First-principles data

| compound | space group | theory | remark | result |
|---|---|---|---|---|
| Ba2Ag4Sn5 | Immm | r2SCAN meta-GGA | - | average Ba Bader charge 1.24 e; average Ag Bader charge -0.34 e; average Sn Bader charge -0.23 e |
| Sc2HfNbN4 | P2/m | r2SCAN meta-GGA | - | Re(ε) at 633 nm -9.1; optical dielectric constant (imaginary part, 633 nm) 5.4 |
| double perovskite NaLa2IrO6 | - | HSE06 hybrid DFT | - | max. abs. magnetic moment per Ir atom (within atomic spheres) 0.90 μ_B; max. abs. magnetic moment per O atom (within atomic spheres) 0.18 μ_B |
| Ca2AgAl6 | C2/m | r2SCAN meta-GGA | - | partial DOS of Ca 3d states at EF per eV and Ca atom 0.38; partial DOS of Ag 4d states at EF per eV and Ag atom 0.072; partial DOS of Al 3p states at EF per eV and Al atom 0.26 |
| ThAu2Al2 | P4/nmm | r2SCAN meta-GGA | - | shear modulus 54.9 GPa; modulus of elasticity in tension 144 GPa; Poisson's ratio ν 0.31; crystallographic density Dx 11.2 g cm⁻³; inverse volume compressibility 126 GPa; universal anisotropy factor AU 0.34 |
| Ta2ReSeS5 | Cm | r2SCAN+rVV10 | - | volume 19.1 Å³ per atom |
| HfTa3Si2 | Fmm2 | r2SCAN meta-GGA | - | stiffness coefficient c11 351 GPa; stiffness coefficient c12 132 GPa; stiffness coefficient c13 122 GPa; stiffness coefficient c22 381 GPa; stiffness coefficient c23 113 GPa; stiffness coefficient c33 389 GPa |
| Sc4Pd2Pt | R-3m | r2SCAN meta-GGA | - | wavelength of the dip in reflectivity 440 nm; reflectance at the local minimum of the reflection spectrum 28 % |
| Yb2CoFeO6 | C2/m | HSE06 hybrid DFT | - | calculated direct band gap 3.39 eV |
| SiH2S | Pmmn | r2SCAN+rVV10 | - | conduction-band effective mass 0.66 m_e |
| Ta4CoAl | P4/mcc | r2SCAN meta-GGA | - | volume 16.4 Å³ per atom |
| CeCrOSe2 | C2/m | r2SCAN meta-GGA | - | product of resistivity and electron mean free path along the least favourable axis 214 ×10⁻¹⁶ Ω m²; current spin polarization 100 % |
| RbReF6 | R-3m | r2SCAN meta-GGA | - | net spin moment 0.25 μB per atom |
| RbV2SbO8 | Pnma | r2SCAN meta-GGA | - | volume 15.1 Å³ per atom |
| C8H12Cu2O8P2 | P2_1/c | r2SCAN+rVV10 | - | Js 0.040 T |
| MnPt4Zn5 | Pmma | r2SCAN meta-GGA | elastically unstable | stiffness coefficient c44 67.6 GPa; stiffness coefficient c55 -28.3 GPa; stiffness coefficient c66 72.3 GPa |
| Hf2Ir2BiSb | Pm | r2SCAN meta-GGA | - | electron effective mass along [010] 0.11 m_e; me* perpendicular to that axis 0.12 m_e |
| CeMn2UO8 | I-4 | r2SCAN+U | - | effective density of states for holes at T = 300 K 1.3e+20 cm⁻³; valence-band separation Ev1 − Ev2 within the VBM spin channel 0.08 eV; absolute VBM↑–VBM↓ separation 0.84 eV |
| TiCoNiSi | F-43m | r2SCAN meta-GGA | - | wavelength of the dip in reflectivity 620 nm; reflectance at the local minimum of the reflection spectrum 38 % |
| Ta2NiAs | P2_1/m | r2SCAN meta-GGA | - | stiffness coefficient c46 -22.9 GPa |
| Sc4CuAl3 | P4/mmm | r2SCAN meta-GGA | - | volume 18.8 Å³ per atom |
| Pd5InBi | P4/mmm | r2SCAN meta-GGA | - | volume 17.9 Å³ per atom |
| CuZn4Al | Fmmm | r2SCAN meta-GGA | - | stiffness coefficient c11 114 GPa; stiffness coefficient c12 83.4 GPa; stiffness coefficient c13 56.2 GPa; stiffness coefficient c22 120 GPa; stiffness coefficient c23 52.0 GPa; stiffness coefficient c33 212 GPa |
| CsMnGa2(PO4)3·2H2O | C2/c | r2SCAN+U | - | magnitude of the Mn quadrupole coupling constant 32.3 MHz; frequency of the uppermost Mn NQR line 9.57 MHz; electric field gradient Vzz at Ga -1.79 ×10²¹ V/m²; asymmetry parameter η of the Ga EFG tensor 0.53; magnitude of the Ga quadrupole coupling constant 7.41 MHz; frequency of the uppermost Ga NQR line 3.87 MHz |
| MgHgSe2 | P1 | r2SCAN+rVV10 | - | energy offset between the first and second valence bands 0.05 eV |
| LiBiCu2O4 | P4/nmm | r2SCAN+U | - | formation enthalpy -1.24 eV/atom |
| VRh3Zn2 | P4/mmm | r2SCAN meta-GGA | - | average Bader volume of V 9.1 Å^3; average Bader volume of Rh 16.6 Å^3; average Bader volume of Zn 10.7 Å^3 |
| Th(SeO3)2 | Pna2_1 | r2SCAN meta-GGA | - | occupation n_2p per O atom 4.8; band center ε_2p − E_VBM of occupied O states -2.50 eV |
| CeAgMnF6 | P-31c | r2SCAN+U | - | electric field gradient Vzz at F -3.63 ×10²¹ V/m²; asymmetry parameter η of the F EFG tensor 0.87 |
| RhPdP | Pnma | HSE06 hybrid DFT | - | calculated VBM–CBM gap 0.00 eV |
| TlPbMnCl5 | C2/c | r2SCAN+U+rVV10 | - | conduction-band effective mass 1.10 m_e |
| Zn2SnS4 | I-42m | r2SCAN meta-GGA | - | band center ε_3p − E_VBM of occupied S states -2.26 eV |